Calculated properties

| Crystal | Case | Method | Remark | Work function [eV] |
|---|---|---|---|---|
| TiVO4 | two-dimensional (2D) nanosheet, +1.5% in-plane uniaxial strain perpendicular to the shortest lattice vector | GGA-PBEsol | - | 6.25 |
| NbSSe | two-dimensional (2D) nanosheet, in-plane εxx = εyy = +1% | GGA-PBEsol | doubtful | 5.90 |
| MgP2TiS6 | two-dimensional (2D) nanosheet | GGA-PBE | not the ground state; doubtful | 4.43 |
| TaMoS4 | two-dimensional (2D) nanosheet, in-plane εxx = εyy = +0.8% | GGA-PBEsol | - | 6.02 |
| HfTe5 | two-dimensional (2D) nanosheet, in-plane εxx = εyy = -1.5% | r²SCAN | - | 4.35 |
| Mo2ReS6 | two-dimensional (2D) nanosheet | AM05 | - | 4.19 |
| PdTa2S5Se | sheet | PW91 | doubtful | 5.54 |
| WNbTe4 | two-dimensional (2D) nanosheet, in-plane εxx = εyy = +1% | GGA-PBEsol | - | 4.85 |
| FeClI | two-dimensional (2D) nanosheet | HSE | doubtful: this k-mesh is coarse for a metal | 5.48 |
| InSbTe3 | two-dimensional (2D) nanosheet, lattice parameters set to BiSbTe3 values | rev-vdW-DF2 | - | 5.22 |
| ZrTiSb2Br2 | two-dimensional (2D) nanosheet | revPBE | - | 4.57 |
| TaMoSe3Te | two-dimensional (2D) nanosheet | r²SCAN | doubtful | 5.55 |
| NbSnSe4 | sheet | rSCAN | - | 5.57 |
| WS2 | two-dimensional (2D) nanosheet, in-plane εxx = εyy = +1% | GGA-PBE | - | 5.67 |
| HfZrSe3Te | sheet, +1% biaxial strain in its plane | GGA-PBE | doubtful | 4.94 |
| LaTe3 | sheet | GGA-PBE | - | 5.09 |
| TaS2 | two-dimensional (2D) nanosheet, in-plane εxx = εyy = -0.75% | GGA-PBEsol | - | 5.92 |
| NbSnS2Se2 | two-dimensional (2D) nanosheet, lattice parameters set to VSnS2Se2 values | rSCAN | doubtful | 5.29 |
| VWSe4 | sheet | WC | - | 5.38 |
| C | two-dimensional (2D) nanosheet | HSE03 | doubtful | 4.27 |
| ZrSeTe | two-dimensional (2D) nanosheet | GGA-PBE | doubtful | 4.87 |
| InAsS4 | two-dimensional (2D) nanosheet, in-plane εxx = εyy = +2% | PBE+D3 | - | 6.27 |
| TiSeTe | two-dimensional (2D) nanosheet, lattice parameters set to MoSeTe values | GGA-PBE | doubtful | 4.80 |
| TiSn2S3Se3 | two-dimensional (2D) nanosheet, +0.5% uniaxial strain along the shortest lattice vector | WC | doubtful | 5.97 |
| TaMoSe4 | two-dimensional (2D) nanosheet | LDA | - | 5.68 |
| NbS2 | two-dimensional (2D) nanosheet | GGA-PBE | - | 5.31 |
| MoSeTe | two-dimensional (2D) nanosheet, in-plane εxx = εyy = +1.5% | GGA-PBEsol | - | 4.71 |
| NbOSe | two-dimensional (2D) nanosheet | GGA-PBE | doubtful | 5.34 |
| VSnS4 | sheet, -1% biaxial strain in its plane | GGA-PBEsol | - | 5.85 |
| VSe2 | two-dimensional (2D) nanosheet, -1% uniaxial strain along the shortest lattice vector | GGA-PBEsol | not the ground state | 5.03 |
| WTe2 | two-dimensional (2D) nanosheet, +2% in-plane uniaxial strain perpendicular to the shortest lattice vector | MS2 | - | 4.52 |
| NiTe | two-dimensional (2D) nanosheet | r²SCAN | - | 4.62 |